DFT-HSE06 predicts that Co2AuTe4 (I4_1/amd) has a density of electronic states g(E) within roughly 0.4 eV on either side of the Fermi level of 0.259 states/eV per atom. HSE12s predicts that Pd substituting for Pt in Pt2NiAl3 (P-4m2) (1 in 8) has a density of electronic states g(E) within roughly 0.4 eV on either side of the Fermi level of 0.366 states/eV per atom. DFT (LDA) gives Hf2PdSi2 (Immm) (remark: doubtful: it includes the strain energy of another functional's geometry) an E_form of -0.92 eV atom⁻¹. DFT (LDA) predicts that an ultrathin sheet of MoSSe (Pnnm) (2 layers) has a CBM depth below vacuum of 4.26 eV. DFT-r2SCAN predicts that a neutral N vacancy in Hf2AlN MAX phase (P63/mmc) (32-atom cell, from the pure elements) (remark: doubtful) has an energy of formation of 4.66 eV. DFT-r2SCAN gives Ba6Zn6Ge3SnSi2 (P-62m) a calculated density of 5.292 g/cm³, a mean nearest-neighbour (NN) spacing of 2.850 Å, a unit cell dimension a of 7.696 Å, a unit-cell parameter c of 9.843 Å, a mean separation ⟨d⟩ between tin and its 3 closest neighbors of 2.719 Å and a mean separation ⟨d⟩ between silicon and its 3 closest neighbors of 2.492 Å. DFT (LDA) predicts that the (11-20) surface of Ba2Rh2Zn (R-3m) (8.9 Å film) (remark: doubtful: it includes the strain energy of another functional's geometry) has a surface energy of 0.98 J m-2. r2SCAN+rVV10 gives ScMnPb (P4/nmm) a mean atomic volume of 21.6 Å^3/atom. r2SCAN+rVV10 gives the (100) surface of Pb2CdS3 (Imm2) (10.6 Å film) a valence band maximum below the vacuum level of 4.59 eV. DFT-HSE06 predicts that a thin film exposing the (010) face of SrYAuSe3 (about 8 Å thick (on the ordered crystal's own axes)) has a computed min. direct gap of 2.721 eV. r2SCAN+rVV10 gives the (010) facet of BaPtNiAl5 (Imm2) (14.4 Å film) a density of electronic states g(E) within roughly 0.2 eV on either side of the Fermi level of 0.379 states/eV per atom. DFT-PBEsol gives the (010) facet of RbLiCd3O4 (Cm) (7.3 Å film) a surface energy of 0.75 J m-2. DFT-HSE06 predicts that neutral V_Ge (site 4 of 6) in Ge6SSe4Te (P1) (24-atom cell) has a computed largest energy gap near the Fermi level of 0.503 eV and a computed gap between the highest occupied and lowest unoccupied levels of 0.000 eV. optB88-vdW predicts that Pt3S2Se2Te2 (P3m1) has a density of electronic states g(E) within roughly 0.4 eV on either side of the Fermi level of 0.284 states/eV per atom. DFT-PBEsol predicts that Zn substituting for Ga in Sr5Ga2Bi (Fmmm) (1 in 8) has a substitution energy of 0.62 eV. DFT-PBEsol gives a neutral Fe vacancy (site 1 of 2) in YFe6Ga6 (Immm) (26-atom cell, from the pure elements) an energy of formation of 1.98 eV. DFT-PBEsol predicts that Ba5As2 (C2/c) has a density of electronic states g(E) within roughly 0.4 eV on either side of the Fermi level of 0.978 states/eV per atom, a VRH shear modulus G of 10.91 GPa, a Young's modulus E in the Hill approximation of 27.70 GPa and a Poisson's ratio from the Hill-averaged bulk and shear moduli of 0.270. DFT-HSE06 gives S_N (site 2 of 2) in Ga7N2P3As2 (P1) (1 in 4) (remark: doubtful) a substitution energy of -0.66 eV. DFT-r2SCAN predicts that Pb_Bi in La6Bi2AsTe3 (P-1) (1 in 6) has a unit cell dimension a of 4.589 Å, a unit cell dimension b of 9.232 Å, a unit-cell parameter c of 10.29 Å, a mean distance between the dopant and its 6 nearest neighbours of 3.221 Å and a relative change in volume per atom of 0.097 %. DFT-r2SCAN predicts that the (010) facet of IrCo5 (Cm) (6.4 Å film) has a magnetization M of 1.71 μ_B/atom. DFT-HSE06 gives Rh_Nb in NbTe4 (niobium tetratelluride) (C2/c) (1 in 6) (remark: doubtful: it includes the strain energy of another functional's geometry) a substitution energy of 2.39 eV. DFT-HSE06 gives Ge substituting for P in Na3InP2O8 (C2/m) (1 in 8) a computed largest energy gap near the Fermi level of 3.092 eV, a computed gap between the highest occupied and lowest unoccupied levels of 2.143 eV, a net spin magnetization integrated over the cell of 1 Bohr magnetons and a largest atomic spin magnetic moment of 0.761 Bohr magnetons. DFT-HSE06 gives Rh_Mo (site 2 of 2) in β′-molybdenum(VI) oxide (P2_1/c) (1 in 8) (remark: doubtful: the cell isn't fully relaxed) a computed largest energy gap near the Fermi level of 2.067 eV, a computed gap between the highest occupied and lowest unoccupied levels of 2.067 eV, a net spin magnetization integrated over the cell of 3 Bohr magnetons and a largest atomic spin magnetic moment of 0.880 Bohr magnetons. Experimentally, undoped MoO3 (Pnma) has an optical gap of 3.05 eV (approximate). HISS predicts that LuGaB2O5N (P1) (close pair) (remark: doubtful: it includes the strain energy of another functional's geometry) has an energy change ΔE on forming the pair from isolated defects of -0.156 eV. DFT-HSE06 gives the (110) facet of YSc4 (I4/m) (15.5 Å film) (remark: doubtful: it includes the strain energy of another functional's geometry) a surface energy of 1.27 J m-2. DFT-r2SCAN gives LiNbO3 (lithium niobate) (Pm) a unit cell dimension a of 3.898 Å, a unit cell dimension b of 3.898 Å and a unit-cell parameter c of 4.121 Å. MS-B86bl predicts that Sc8Si (I4/mmm) (remark: doubtful: it includes the strain energy of another functional's geometry) has an E_form of -0.07 eV atom⁻¹. DFT-HSE06 predicts that ScPd2Cu (I4/mmm) has a density of electronic states g(E) within roughly 0.2 eV on either side of the Fermi level of 0.254 states/eV per atom and a mean magnitude of the group velocity on the Fermi surface of 8.213 10⁵ m/s. PET-OMat-S (machine-learned potential) predicts that neutral V_Hf in HfAgZn (I4mm) (27-atom cell, from the pure elements) has an energy of formation of 1.49 eV. HISS predicts that Fe4CoPd2Ni (I4/mmm) (remark: doubtful: the run may have ended in a false, metastable or unconverged electronic or spin state) has a density of electronic states g(E) within roughly 0.4 eV on either side of the Fermi level of 0.339 states/eV per atom and a spin polarisation of the electronic states near the Fermi level of -50.86 %. DFT-HSE06 gives neutral V_Zr in ZrRuPdGa (I-4m2) (32-atom cell, from the pure elements) (remark: doubtful: it includes the strain energy of another functional's geometry) an energy of formation of 3.88 eV. LAK predicts that MgHgGa2Al2S6Se2 (P1) has a conduction-band effective mass of 0.26 m_e.